Relaxed structures from a DFT study of Be on Ga's site next to Ca on Ga's site in GaN (P63mc)

They can include metastable forms and reference structures, such as a clean host or a free molecule. Learned potentials proposed many of the starting structures, and made any amorphous part.

A periodic cell (BeCaGa148N150), relaxed in r2SCAN:
300
Lattice="15.919 0 0 -7.9595 13.7863 0 0 0 15.5531" pbc="T T T"
Ga -0.002 1.843 0.001
Ga 3.185 1.844 0.001
Ga -1.595 4.595 0.004
Ga 1.592 4.599 0.002
Ga 4.777 4.601 0.003
Ga 7.964 4.599 -0.001
Ga 0 7.355 0.008
Ga 3.186 7.353 0.007
Ga 9.557 7.363 0.003
Ga -1.592 10.113 0.01
Ga 1.594 10.109 0.001
Ga 4.779 10.112 0.007
Ga 7.955 10.12 -0.001
Ga -6.369 12.876 0.003
Ga -3.184 12.875 0.003
Ga -0.001 12.866 0.003
Ga 3.185 12.864 0
Ga 6.366 12.873 0
N 6.368 1.838 1.948
N 9.552 1.832 1.948
N 12.735 1.839 1.95
N 11.145 4.595 1.938
N -3.184 7.355 1.946
N 6.37 7.354 1.942
N -4.768 10.118 1.949
N -0.001 1.842 1.954
N 3.185 1.841 1.954
N -1.593 4.599 1.956
N 1.591 4.597 1.955
N 4.778 4.597 1.96
N 7.962 4.592 1.951
N -0.003 7.352 1.96
N 3.184 7.351 1.964
N 9.557 7.358 1.956
N -1.595 10.108 1.962
N 1.589 10.108 1.954
N 4.777 10.109 1.964
N 7.957 10.118 1.954
N -6.366 12.872 1.956
N -3.183 12.871 1.956
N -0.002 12.863 1.954
N 3.183 12.863 1.952
N 6.367 12.872 1.953
Ga 1.592 0.923 2.592
Ga 4.777 0.923 2.592
Ga 7.957 0.916 2.587
Ga 11.146 0.914 2.587
Ga 14.327 0.92 2.593
Ga 0.001 3.678 2.594
Ga 3.185 3.679 2.591
Ga 6.369 3.674 2.586
Ga 9.554 3.671 2.577
Ga 12.734 3.675 2.586
Ga -1.596 6.436 2.597
Ga 1.593 6.434 2.596
Ga 4.786 6.439 2.596
Ga 7.954 6.435 2.578
Ga 11.147 6.431 2.578
Ga -3.189 9.19 2.598
Ga 0 9.191 2.597
Ga 3.184 9.191 2.593
Ga 6.372 9.184 2.596
Ga 9.553 9.207 2.573
Ga -1.594 11.948 2.595
Ga 1.592 11.945 2.592
Ga 4.778 11.947 2.592
Ga -4.775 11.953 2.595
Ga 7.958 11.953 2.593
N 1.592 0.924 4.545
N 4.777 0.92 4.546
N 7.956 0.91 4.54
N 11.149 0.909 4.538
N 14.328 0.92 4.547
N -0.001 3.679 4.548
N 3.183 3.678 4.543
N 6.371 3.67 4.537
N 9.558 3.66 4.528
N 12.736 3.672 4.54
N 1.589 6.433 4.548
N 7.96 6.427 4.537
N 11.149 6.422 4.526
N 3.182 9.191 4.542
N 9.556 9.213 4.514
N -1.596 11.943 4.549
N 1.592 11.942 4.545
N 4.781 11.946 4.543
N -4.775 11.95 4.549
N 7.96 11.954 4.545
N -1.602 6.436 4.558
N 4.791 6.439 4.561
N -3.192 9.182 4.56
N -0.003 9.189 4.551
N 6.377 9.178 4.562
Ga 9.559 7.376 5.107
Ga 0 1.839 5.185
Ga 3.184 1.841 5.184
Ga 6.37 1.836 5.184
Ga 9.553 1.82 5.168
Ga 12.735 1.834 5.182
Ga -1.594 4.592 5.182
Ga 1.594 4.596 5.187
Ga 4.78 4.591 5.177
Ga 7.968 4.581 5.155
Ga 11.14 4.585 5.166
Ga -3.201 7.343 5.196
Ga 6.385 7.345 5.225
Ga -0.001 7.351 5.187
Ga 3.186 7.354 5.18
Ga -4.784 10.115 5.193
Ga -1.596 10.105 5.185
Ga 1.594 10.106 5.187
Ga 4.777 10.106 5.178
Ga 7.97 10.115 5.185
Ga -6.368 12.872 5.185
Ga -3.186 12.87 5.186
Ga 0 12.859 5.182
Ga 3.187 12.857 5.182
Ga 6.368 12.866 5.188
N 9.576 7.409 7.022
N -0.002 1.843 7.139
N 3.185 1.839 7.135
N 6.374 1.84 7.141
N 9.554 1.798 7.117
N 12.731 1.839 7.138
N -1.598 4.595 7.14
N 1.593 4.596 7.141
N 4.783 4.58 7.121
N 7.988 4.567 7.11
N 11.131 4.582 7.119
N -0.014 7.348 7.144
N 3.182 7.354 7.124
N -1.602 10.098 7.142
N 1.588 10.101 7.141
N 4.771 10.105 7.12
N 7.986 10.123 7.129
N -6.364 12.877 7.136
N -3.185 12.871 7.141
N -0.004 12.852 7.135
N 3.185 12.851 7.132
N 6.367 12.868 7.141
N -3.228 7.331 7.185
N 6.426 7.326 7.236
N -4.784 10.115 7.152
Ga 8.105 6.405 7.682
Ga 11.053 6.424 7.739
Ga 1.593 0.925 7.777
Ga 4.777 0.926 7.776
Ga 7.957 0.902 7.772
Ga 11.148 0.897 7.772
Ga 14.326 0.92 7.777
Ga 9.561 3.619 7.757
Ga 0 3.679 7.778
Ga 3.189 3.675 7.779
Ga 6.38 3.687 7.765
Ga 12.724 3.679 7.767
Ga -1.608 6.429 7.764
Ga 1.594 6.435 7.778
Ga 4.755 6.411 7.789
Ga -3.202 9.191 7.765
Ga -0.003 9.188 7.777
Ga 3.191 9.186 7.78
Ga 6.382 9.238 7.786
Ga 9.548 9.184 7.823
Ga -1.599 11.944 7.769
Ga 1.592 11.939 7.777
Ga 4.779 11.938 7.782
Ga -4.78 11.956 7.782
Ga 7.966 11.955 7.783
N 8.802 6.269 9.611
N 10.398 6.277 9.619
N 1.591 0.935 9.729
N 4.784 0.937 9.731
N 7.943 0.89 9.725
N 11.156 0.889 9.724
N 14.318 0.94 9.73
N 9.573 3.512 9.703
N -0.017 3.689 9.732
N 3.172 3.655 9.73
N 6.416 3.736 9.726
N 12.696 3.719 9.725
N -1.631 6.432 9.729
N 1.562 6.434 9.729
N 4.66 6.358 9.685
N -3.204 9.212 9.728
N -0.014 9.191 9.735
N 3.184 9.19 9.731
N 6.385 9.374 9.68
N 1.584 11.941 9.732
N -4.777 11.954 9.736
N -1.604 11.95 9.724
N 4.766 11.967 9.73
N 7.981 11.994 9.732
N 9.543 9.122 9.782
Ca 6.68 7.238 10.218
Ga 9.555 1.741 10.379
Ga -0.004 1.846 10.369
Ga 3.18 1.839 10.374
Ga 12.719 1.847 10.364
Ga 6.38 1.859 10.365
Ga 8.098 4.51 10.368
Ga 11.05 4.548 10.36
Ga -1.612 4.586 10.379
Ga 1.592 4.597 10.367
Ga 4.755 4.599 10.368
Ga 3.196 7.342 10.366
Ga 0.019 7.358 10.378
Ga -4.826 10.112 10.383
Ga -1.58 10.144 10.376
Ga 1.601 10.103 10.371
Ga 4.792 10.117 10.367
Ga 7.973 10.148 10.371
Ga -6.363 12.892 10.375
Ga -3.188 12.879 10.372
Ga -0.008 12.852 10.371
Ga 3.188 12.85 10.373
Ga 6.364 12.873 10.364
Ga -2.981 7.511 10.472
Be 9.61 7.54 10.497
N 9.55 7.401 12.229
N -0.003 1.846 12.322
N 3.184 1.844 12.327
N 9.551 1.823 12.329
N 12.727 1.848 12.316
N 6.375 1.851 12.317
N -1.599 4.599 12.324
N 1.59 4.599 12.322
N 4.777 4.596 12.323
N 7.979 4.608 12.307
N 11.132 4.604 12.304
N -3.19 7.361 12.333
N -0.012 7.352 12.326
N 3.181 7.353 12.325
N -4.777 10.13 12.332
N -1.598 10.111 12.324
N 1.587 10.106 12.325
N 4.773 10.114 12.326
N 7.957 10.135 12.331
N -6.367 12.883 12.327
N -3.181 12.878 12.323
N -0.004 12.863 12.324
N 3.18 12.864 12.326
N 6.362 12.879 12.321
N 6.386 7.353 12.457
Ga 11.085 6.455 12.918
Ga 9.538 9.196 12.949
Ga 1.591 0.93 12.966
Ga 4.779 0.933 12.959
Ga 7.954 0.916 12.965
Ga 11.146 0.911 12.966
Ga 14.323 0.926 12.957
Ga 0.002 3.679 12.963
Ga 3.189 3.684 12.964
Ga 6.373 3.696 12.952
Ga 9.551 3.666 12.966
Ga 12.723 3.683 12.957
Ga -1.584 6.42 12.984
Ga 1.6 6.437 12.964
Ga 4.797 6.448 12.964
Ga 7.992 6.468 12.968
Ga -3.2 9.226 12.985
Ga -0.001 9.193 12.969
Ga 3.191 9.189 12.961
Ga 6.369 9.186 12.965
Ga 1.592 11.944 12.964
Ga 4.778 11.944 12.962
Ga -4.78 11.967 12.965
Ga -1.596 11.955 12.968
Ga 7.956 11.961 12.963
N 1.591 0.928 14.918
N 4.778 0.925 14.913
N 7.957 0.917 14.915
N 11.145 0.917 14.916
N 14.325 0.927 14.911
N -0.003 3.682 14.915
N 3.183 3.68 14.918
N 6.373 3.683 14.909
N 9.554 3.671 14.911
N 12.733 3.681 14.908
N -1.596 6.436 14.921
N 1.587 6.438 14.918
N 4.765 6.43 14.932
N 7.986 6.43 14.928
N 11.141 6.441 14.884
N -3.185 9.196 14.921
N -0.004 9.192 14.919
N 3.184 9.192 14.92
N 6.368 9.21 14.932
N 9.551 9.199 14.914
N -1.595 11.948 14.919
N 1.59 11.947 14.916
N -4.775 11.959 14.917
N 4.776 11.952 14.917
N 7.961 11.962 14.918
Ga 6.369 1.845 15.549
Ga 11.142 4.604 15.538
Ga -3.192 7.354 15.547
Ga 6.372 7.357 15.525
Ga 9.552 1.833 15.55
Ga 12.734 1.841 15.551
Ga -4.782 10.121 15.551

A periodic cell (BeCaGa148N150, charge -1, net moment 1 μB), relaxed in r2SCAN:
300
Lattice="15.919 0 0 -7.9595 13.7863 0 0 0 15.5531" pbc="T T T"
Be 12.704 1.743 0.024
Ga 6.374 1.836 -0.001
Ga 4.788 4.598 0.005
Ga 7.935 4.599 0.006
Ga 11.062 4.56 0.013
Ga 9.558 7.348 0.001
Ga -3.177 7.389 0
Ga 3.183 7.356 0.001
Ga 6.369 7.36 0.002
Ga -4.784 10.122 0.006
Ga 1.609 10.134 0.004
Ga 4.781 10.119 0.001
Ga 7.953 10.12 0.001
Ga -6.367 12.855 0.004
Ga -3.184 12.867 0
Ga 0.007 12.871 -0.001
Ga 3.21 12.897 0.003
N 12.735 1.837 1.836
N 0.005 1.836 1.955
N 3.184 1.838 1.953
N 6.369 1.838 1.954
N 9.551 1.839 1.951
N 1.6 4.597 1.958
N 4.781 4.598 1.959
N 7.956 4.598 1.958
N 11.14 4.592 1.955
N -3.185 7.359 1.959
N 0.003 7.359 1.959
N 3.186 7.355 1.956
N 6.37 7.355 1.955
N 9.555 7.351 1.954
N -4.777 10.112 1.959
N -1.591 10.111 1.954
N 1.597 10.117 1.958
N 4.778 10.111 1.955
N 7.96 10.111 1.954
N -6.365 12.863 1.958
N -3.183 12.867 1.955
N 0.001 12.868 1.953
N 3.187 12.869 1.954
N 6.369 12.869 1.952
N -1.597 4.592 2.135
Ga 11.179 0.941 2.549
Ga 14.298 0.944 2.546
Ga 1.586 0.92 2.589
Ga 4.774 0.92 2.589
Ga 7.966 0.92 2.587
Ga 12.738 3.633 2.593
Ga -0.002 3.677 2.609
Ga 3.183 3.677 2.593
Ga 6.367 3.675 2.596
Ga 9.549 3.672 2.594
Ga -1.59 6.425 2.612
Ga 1.588 6.432 2.591
Ga 4.776 6.436 2.593
Ga 7.961 6.435 2.593
Ga 11.153 6.429 2.592
Ga -3.183 9.191 2.595
Ga 0.004 9.192 2.592
Ga 3.186 9.194 2.592
Ga 6.368 9.194 2.592
Ga 9.551 9.191 2.592
Ga -4.776 11.949 2.596
Ga -1.59 11.948 2.59
Ga 1.598 11.956 2.59
Ga 4.78 11.954 2.586
Ga 7.955 11.955 2.588
N 1.594 0.915 4.547
N 4.776 0.919 4.545
N 7.959 0.918 4.543
N 11.146 0.919 4.525
N 14.322 0.923 4.527
N 3.188 3.676 4.549
N 6.367 3.675 4.549
N 9.546 3.677 4.546
N 4.777 6.435 4.547
N 7.959 6.434 4.547
N 11.144 6.432 4.55
N 0.003 9.195 4.549
N 3.185 9.192 4.547
N 6.368 9.191 4.547
N 9.55 9.191 4.546
N -4.775 11.948 4.549
N -1.592 11.949 4.546
N 1.592 11.95 4.545
N 4.776 11.947 4.541
N 7.96 11.947 4.544
N 0.018 3.667 4.573
N 12.716 3.66 4.563
N 1.592 6.434 4.551
N -1.592 6.453 4.576
N -3.185 9.194 4.55
Ga -0.003 1.833 5.18
Ga 3.182 1.837 5.182
Ga 6.368 1.836 5.183
Ga 9.557 1.834 5.17
Ga 12.733 1.831 5.185
Ga -1.595 4.592 5.153
Ga 1.594 4.594 5.193
Ga 4.776 4.596 5.184
Ga 7.958 4.595 5.184
Ga 11.142 4.59 5.187
Ga -3.184 7.355 5.194
Ga 0.001 7.356 5.193
Ga 3.183 7.353 5.183
Ga 6.367 7.354 5.185
Ga 9.553 7.352 5.182
Ga -4.777 10.111 5.185
Ga -1.591 10.111 5.184
Ga 1.593 10.113 5.183
Ga 4.776 10.113 5.183
Ga 7.959 10.112 5.183
Ga -6.369 12.867 5.182
Ga -3.183 12.868 5.184
Ga 0.001 12.868 5.182
Ga 3.185 12.873 5.17
Ga 6.367 12.875 5.168
N 0 1.835 7.139
N 3.184 1.836 7.137
N 6.367 1.837 7.138
N 9.549 1.836 7.127
N 12.733 1.833 7.142
N -1.594 4.593 7.128
N 1.592 4.595 7.149
N 4.775 4.596 7.138
N 7.957 4.596 7.138
N 11.139 4.595 7.143
N -3.186 7.353 7.149
N 0 7.354 7.149
N 3.186 7.354 7.136
N 6.367 7.353 7.138
N 9.548 7.354 7.136
N -4.778 10.11 7.139
N -1.592 10.111 7.138
N 1.592 10.111 7.137
N 4.776 10.111 7.138
N 7.959 10.11 7.138
N -6.369 12.865 7.137
N -3.184 12.867 7.139
N -0.001 12.867 7.137
N 3.183 12.865 7.128
N 6.367 12.864 7.126
Ga 1.59 0.918 7.775
Ga 4.774 0.918 7.778
Ga 7.96 0.919 7.775
Ga 11.139 0.915 7.767
Ga 14.328 0.913 7.767
Ga -0.009 3.676 7.777
Ga 3.184 3.674 7.776
Ga 6.365 3.675 7.775
Ga 9.548 3.671 7.772
Ga 12.739 3.677 7.772
Ga -1.593 6.424 7.778
Ga 1.594 6.435 7.776
Ga 4.775 6.434 7.776
Ga 7.958 6.434 7.776
Ga 11.139 6.433 7.775
Ga -3.184 9.192 7.777
Ga 0 9.193 7.777
Ga 3.184 9.192 7.776
Ga 6.367 9.192 7.777
Ga 9.55 9.191 7.777
Ga -4.777 11.948 7.776
Ga -1.592 11.948 7.778
Ga 1.594 11.949 7.774
Ga 7.956 11.949 7.775
Ga 4.776 11.951 7.773
N 1.592 0.917 9.727
N 4.774 0.918 9.731
N 7.958 0.918 9.729
N 11.133 0.912 9.715
N 14.328 0.91 9.712
N -0.009 3.675 9.74
N 3.185 3.672 9.726
N 6.364 3.674 9.728
N 9.543 3.669 9.725
N 12.734 3.675 9.733
N -1.594 6.423 9.741
N 1.596 6.436 9.724
N 4.775 6.434 9.729
N 7.957 6.434 9.729
N 11.136 6.434 9.725
N -3.185 9.193 9.728
N -0.001 9.194 9.728
N 3.184 9.192 9.729
N 6.367 9.191 9.73
N 9.549 9.19 9.731
N -4.777 11.948 9.729
N -1.593 11.947 9.731
N 1.592 11.948 9.728
N 7.956 11.948 9.729
N 4.775 11.95 9.729
Ga 12.733 1.82 10.34
Ga -0.008 1.827 10.368
Ga 3.18 1.837 10.373
Ga 6.366 1.836 10.37
Ga 9.553 1.832 10.373
Ga -1.599 4.588 10.404
Ga 1.594 4.597 10.358
Ga 4.773 4.595 10.369
Ga 7.954 4.594 10.365
Ga 11.133 4.594 10.352
Ga -3.19 7.353 10.362
Ga 0.004 7.353 10.362
Ga 3.183 7.354 10.372
Ga 6.366 7.353 10.37
Ga 9.549 7.353 10.372
Ga -4.777 10.11 10.37
Ga -1.592 10.109 10.373
Ga 1.592 10.111 10.37
Ga 4.775 10.113 10.369
Ga 7.958 10.112 10.371
Ga -6.37 12.866 10.37
Ga -3.185 12.866 10.371
Ga 0 12.866 10.37
Ga 3.183 12.869 10.373
Ga 6.366 12.871 10.379
N -0.012 1.811 12.308
N 3.179 1.837 12.325
N 6.367 1.836 12.323
N 9.557 1.831 12.326
N 12.727 1.801 12.269
N 1.606 4.604 12.298
N 4.776 4.597 12.319
N 7.948 4.598 12.316
N 11.117 4.594 12.301
N -3.201 7.36 12.304
N 0.012 7.359 12.304
N 3.186 7.356 12.323
N 6.367 7.354 12.323
N 9.55 7.351 12.326
N -4.78 10.111 12.32
N -1.593 10.108 12.325
N 1.595 10.114 12.321
N 4.776 10.111 12.321
N 7.958 10.112 12.324
N -6.369 12.861 12.319
N -3.185 12.866 12.323
N 0 12.866 12.322
N 3.184 12.869 12.324
N 6.365 12.874 12.33
N -1.614 4.578 12.397
Ga 12.673 3.61 12.905
Ga 1.583 0.913 12.968
Ga 4.772 0.918 12.965
Ga 7.963 0.917 12.965
Ga 11.159 0.918 12.997
Ga 14.304 0.93 13.011
Ga 0.047 3.643 12.957
Ga 3.184 3.678 12.967
Ga 6.362 3.675 12.961
Ga 9.532 3.671 12.954
Ga 1.591 6.432 12.963
Ga 4.775 6.434 12.964
Ga 7.957 6.433 12.962
Ga 11.145 6.426 12.958
Ga -1.594 6.477 12.964
Ga -3.189 9.192 12.965
Ga 0.005 9.192 12.968
Ga 3.185 9.193 12.964
Ga 6.367 9.193 12.962
Ga 9.55 9.192 12.964
Ga -4.779 11.948 12.963
Ga -1.592 11.947 12.964
Ga 1.597 11.952 12.965
Ga 4.777 11.951 12.965
Ga 7.954 11.954 12.967
N 12.382 3.326 14.83
N 0.206 3.559 14.843
N 1.604 0.88 14.916
N 4.78 0.917 14.916
N 7.97 0.92 14.916
N 11.209 0.954 14.941
N 3.231 3.675 14.914
N 6.367 3.673 14.912
N 9.491 3.665 14.904
N 1.597 6.435 14.916
N 4.781 6.438 14.917
N 7.959 6.436 14.916
N 11.157 6.405 14.917
N -1.59 6.632 14.856
N -3.204 9.227 14.915
N 0.027 9.233 14.917
N 3.191 9.197 14.916
N 6.368 9.194 14.914
N 9.548 9.189 14.918
N -4.775 11.948 14.914
N 4.78 11.949 14.914
N -1.588 11.954 14.916
N 1.61 11.973 14.916
N 7.947 11.958 14.919
N 14.232 0.983 14.956
Ga -0.007 1.805 15.544
Ga 3.177 1.837 15.548
Ga 9.587 1.825 15.549
Ca -1.708 4.476 15.451
Ga -1.588 10.113 15.55
Ga 6.35 12.922 15.548
Ga 1.623 4.579 15.55
Ga 0.003 7.38 15.551

A periodic cell (BeCaGa148N150, charge -2), relaxed in r2SCAN:
300
Lattice="15.919 0 0 -7.9595 13.7863 0 0 0 15.5531" pbc="T T T"
Ga 0.001 1.839 0.007
Ga 6.366 1.838 0
Ga 12.731 1.839 0.007
Ga 1.591 4.598 0.005
Ga 4.774 4.597 -0.001
Ga 7.959 4.597 -0.001
Ga 11.142 4.598 0.006
Ga -3.185 7.357 0.002
Ga -0.001 7.357 0.002
Ga 6.366 7.353 0.001
Ga 4.773 10.109 0
Ga 7.959 10.109 0
Ga -6.368 12.867 0
Ga -3.184 12.868 -0.001
Ga -0.003 12.868 -0.001
Ga 3.182 12.867 0
N -1.593 4.596 1.936
N 3.182 7.354 1.949
N 9.55 7.354 1.949
N -1.593 10.11 1.949
N -0.001 1.838 1.961
N 3.184 1.838 1.951
N 6.366 1.839 1.953
N 9.548 1.838 1.951
N 12.733 1.838 1.961
N 1.591 4.599 1.96
N 4.775 4.598 1.952
N 7.957 4.598 1.952
N 11.142 4.599 1.96
N -3.187 7.356 1.952
N 0 7.356 1.952
N 6.366 7.353 1.954
N -4.776 10.11 1.952
N 1.589 10.11 1.952
N 4.774 10.109 1.954
N 7.958 10.109 1.954
N -6.368 12.866 1.953
N -3.185 12.868 1.953
N -0.002 12.868 1.953
N 3.182 12.866 1.953
N 6.366 12.864 1.95
Ga 1.591 0.92 2.593
Ga 4.774 0.92 2.594
Ga 7.959 0.92 2.594
Ga 11.142 0.92 2.593
Ga 14.326 0.918 2.592
Ga -0.013 3.686 2.602
Ga 3.181 3.678 2.592
Ga 6.366 3.679 2.593
Ga 9.552 3.678 2.592
Ga 12.746 3.686 2.602
Ga -1.593 6.427 2.594
Ga 1.585 6.439 2.599
Ga 4.771 6.436 2.594
Ga 7.961 6.436 2.594
Ga 11.147 6.439 2.599
Ga -3.183 9.186 2.6
Ga -0.004 9.186 2.6
Ga 3.18 9.19 2.594
Ga 6.366 9.191 2.595
Ga 9.553 9.19 2.594
Ga -4.776 11.946 2.594
Ga -1.593 11.945 2.594
Ga 1.59 11.946 2.594
Ga 4.774 11.948 2.593
Ga 7.958 11.948 2.593
N 1.594 0.918 4.541
N 4.774 0.92 4.546
N 7.958 0.92 4.546
N 11.138 0.917 4.541
N 14.326 0.913 4.535
N 3.186 3.675 4.539
N 6.366 3.678 4.543
N 9.546 3.675 4.538
N -1.593 6.428 4.53
N 1.585 6.442 4.541
N 4.772 6.437 4.546
N 7.961 6.437 4.546
N 11.147 6.442 4.541
N -3.182 9.188 4.545
N -0.005 9.188 4.545
N 3.181 9.191 4.544
N 6.366 9.192 4.546
N 9.551 9.191 4.544
N -4.776 11.946 4.545
N -1.593 11.949 4.544
N 1.589 11.946 4.544
N 4.774 11.947 4.545
N 7.958 11.947 4.545
N -0.013 3.686 4.556
N 12.745 3.686 4.556
Ga -0.005 1.842 5.177
Ga 3.18 1.841 5.188
Ga 6.366 1.84 5.187
Ga 9.553 1.841 5.188
Ga 12.737 1.842 5.177
Ga 1.59 4.603 5.177
Ga 4.772 4.597 5.186
Ga 7.96 4.597 5.186
Ga 11.143 4.603 5.177
Ga -3.162 7.342 5.224
Ga -0.024 7.342 5.224
Ga 3.171 7.351 5.193
Ga 6.366 7.352 5.188
Ga 9.562 7.351 5.193
Ga -4.769 10.103 5.19
Ga -1.593 10.105 5.192
Ga 1.582 10.103 5.19
Ga 4.771 10.109 5.187
Ga 7.962 10.109 5.187
Ga -6.367 12.867 5.187
Ga -3.185 12.866 5.187
Ga -0.002 12.866 5.187
Ga 3.181 12.867 5.187
Ga 6.366 12.869 5.188
Ga -1.593 4.628 5.28
N -0.002 1.824 7.112
N 3.182 1.841 7.139
N 6.366 1.84 7.138
N 9.551 1.841 7.138
N 12.734 1.824 7.112
N 1.611 4.606 7.109
N 4.778 4.598 7.134
N 7.955 4.598 7.134
N 11.121 4.606 7.109
N -3.109 7.322 7.145
N -0.078 7.322 7.145
N 3.166 7.35 7.142
N 6.366 7.351 7.139
N 9.567 7.35 7.142
N -4.768 10.103 7.136
N -1.593 10.117 7.137
N 1.581 10.103 7.136
N 4.772 10.107 7.138
N 7.961 10.107 7.138
N -6.365 12.862 7.135
N -3.185 12.87 7.137
N -0.002 12.87 7.137
N 3.179 12.862 7.135
N 6.366 12.862 7.139
N -1.593 4.684 7.231
Ga 1.585 0.922 7.779
Ga 4.772 0.921 7.778
Ga 7.961 0.921 7.778
Ga 11.148 0.922 7.779
Ga 14.326 0.929 7.771
Ga 0.009 3.69 7.753
Ga 3.177 3.686 7.779
Ga 6.366 3.682 7.777
Ga 9.556 3.686 7.779
Ga 12.723 3.69 7.753
Ga 1.522 6.439 7.766
Ga 4.761 6.436 7.776
Ga 7.972 6.436 7.776
Ga 11.21 6.438 7.766
Be -1.593 6.56 7.795
Ga -3.163 9.145 7.775
Ga -0.023 9.145 7.775
Ga 3.171 9.186 7.775
Ga 6.366 9.19 7.775
Ga 9.562 9.186 7.775
Ga -4.773 11.938 7.776
Ga -1.593 11.942 7.778
Ga 1.586 11.938 7.776
Ga 4.772 11.948 7.777
Ga 7.96 11.948 7.777
N -1.593 6.751 9.49
N 0.238 3.539 9.636
N 12.495 3.539 9.636
N 1.62 0.871 9.729
N 4.78 0.918 9.73
N 7.953 0.918 9.73
N 11.112 0.871 9.729
N 14.326 0.917 9.728
N 3.242 3.675 9.728
N 6.366 3.677 9.729
N 9.491 3.675 9.728
N 1.587 6.435 9.726
N 4.777 6.44 9.731
N 7.956 6.44 9.731
N 11.145 6.435 9.726
N 3.188 9.194 9.73
N 6.366 9.192 9.729
N 9.545 9.194 9.73
N -3.214 9.254 9.726
N 0.027 9.254 9.726
N 4.776 11.943 9.732
N 7.957 11.943 9.731
N -4.777 11.952 9.728
N -1.593 11.962 9.73
N 1.59 11.952 9.728
Ca -1.593 4.663 10.209
Ga 1.631 4.579 10.35
Ga 11.102 4.579 10.35
Ga -3.151 7.393 10.307
Ga -0.036 7.393 10.307
Ga 0.034 1.819 10.353
Ga 3.183 1.84 10.359
Ga 6.366 1.841 10.365
Ga 9.55 1.839 10.359
Ga 12.698 1.819 10.353
Ga 4.791 4.601 10.37
Ga 7.941 4.601 10.37
Ga 3.169 7.35 10.359
Ga 6.366 7.356 10.366
Ga 9.564 7.35 10.359
Ga -4.786 10.123 10.367
Ga -1.593 10.114 10.351
Ga 1.599 10.123 10.367
Ga 4.776 10.107 10.367
Ga 7.957 10.107 10.367
Ga -6.362 12.852 10.37
Ga -3.186 12.868 10.365
Ga 0 12.868 10.364
Ga 3.176 12.852 10.37
Ga 6.366 12.872 10.365
N 0.003 1.832 12.321
N 3.183 1.839 12.321
N 6.366 1.84 12.323
N 9.549 1.839 12.321
N 12.729 1.832 12.321
N 1.598 4.594 12.318
N 4.779 4.599 12.327
N 7.953 4.599 12.327
N 11.134 4.594 12.318
N -3.181 7.358 12.298
N -0.006 7.358 12.298
N 3.182 7.354 12.319
N 6.366 7.355 12.323
N 9.55 7.354 12.319
N -4.782 10.114 12.326
N -1.593 10.115 12.316
N 1.595 10.114 12.326
N 4.776 10.109 12.324
N 7.957 10.109 12.323
N -6.368 12.862 12.328
N -3.186 12.869 12.323
N -0.001 12.869 12.323
N 3.182 12.862 12.327
N 6.366 12.866 12.323
N -1.593 4.599 12.494
Ga 1.576 6.434 12.939
Ga 11.156 6.434 12.94
Ga -3.184 9.184 12.944
Ga -0.003 9.184 12.944
Ga 1.588 0.92 12.958
Ga 4.773 0.921 12.957
Ga 7.96 0.921 12.957
Ga 11.144 0.92 12.958
Ga 14.326 0.927 12.953
Ga -0.007 3.681 12.969
Ga 3.18 3.68 12.958
Ga 6.366 3.678 12.963
Ga 9.553 3.68 12.958
Ga 12.739 3.681 12.969
Ga -1.593 6.434 12.971
Ga 4.771 6.437 12.958
Ga 7.962 6.437 12.958
Ga 3.181 9.189 12.957
Ga 6.366 9.191 12.96
Ga 9.552 9.189 12.957
Ga -4.776 11.947 12.963
Ga -1.593 11.946 12.955
Ga 1.59 11.947 12.963
Ga 4.775 11.949 12.959
Ga 7.957 11.949 12.959
N 1.593 0.916 14.916
N 4.775 0.92 14.913
N 7.957 0.919 14.913
N 11.139 0.916 14.916
N 14.326 0.92 14.916
N 0.017 3.666 14.937
N 3.186 3.677 14.916
N 6.366 3.676 14.917
N 9.546 3.677 14.916
N 12.715 3.666 14.937
N 1.589 6.435 14.906
N 4.775 6.436 14.914
N 7.958 6.436 14.914
N 11.144 6.435 14.906
N -1.593 6.456 14.936
N -3.187 9.195 14.906
N 0 9.195 14.906
N 3.183 9.192 14.914
N 6.366 9.191 14.916
N 9.549 9.192 14.914
N -4.776 11.949 14.917
N -1.593 11.95 14.913
N 1.589 11.949 14.917
N 4.774 11.947 14.915
N 7.958 11.947 14.915
Ga -1.593 4.597 15.523
Ga 3.177 7.351 15.548
Ga 9.556 7.351 15.548
Ga -1.593 10.107 15.547
Ga 3.182 1.84 15.551
Ga 9.55 1.84 15.551
Ga -4.774 10.109 15.551
Ga 1.587 10.109 15.551
Ga 6.366 12.87 15.55
